{"compound": "tetragonal LaZr4Zn5", "space_group": "P4/mmm", "method": "r²SCAN", "average La Bader charge [e]": 0.97, "average Zr Bader charge [e]": 1.10, "average Zn Bader charge [e]": -1.07}
{"compound": "BaNbF6", "space_group": "R-3m", "method": "r²SCAN", "average Ba Bader charge [e]": 1.78, "average Nb Bader charge [e]": 2.71, "average F Bader charge [e]": -0.75}
{"compound": "triclinic C14H18ClNO2", "space_group": "P-1", "method": "r2SCAN+rVV10", "average C Bader charge [e]": 0.22, "average H Bader charge [e]": 0.03, "average O Bader charge [e]": -1.20, "average N Bader charge [e]": -1.09, "average Cl Bader charge [e]": -0.28}
{"compound": "C14H24CuN2O10S4", "space_group": "P-1", "method": "r2SCAN+rVV10", "average N Bader charge [e]": -1.32, "average H Bader charge [e]": 0.19, "average Cu Bader charge [e]": 1.24, "average C Bader charge [e]": 0.07, "average O Bader charge [e]": -1.35, "average S Bader charge [e]": 2.32}
{"compound": "orthorhombic Cs2AgMnSe4", "space_group": "Fddd", "method": "r2SCAN+rVV10", "average Cs Bader charge [e]": 0.80, "average Ag Bader charge [e]": 0.25, "average Mn Bader charge [e]": 1.00, "average Se Bader charge [e]": -0.71}
{"compound": "orthorhombic Eu4PdPt3", "space_group": "Pmm2", "method": "r²SCAN", "average Eu Bader charge [e]": 1.33, "average Pd Bader charge [e]": -1.12, "average Pt Bader charge [e]": -1.39}
{"compound": "Dy2B4O9", "space_group": "P-1", "method": "r²SCAN", "average Dy Bader charge [e]": 2.28, "average B Bader charge [e]": 2.43, "average O Bader charge [e]": -1.59}
{"compound": "tetragonal Hf2Pt9Zn", "space_group": "P4/mmm", "method": "r²SCAN", "average Hf Bader charge [e]": 2.00, "average Pt Bader charge [e]": -0.53, "average Zn Bader charge [e]": 0.76}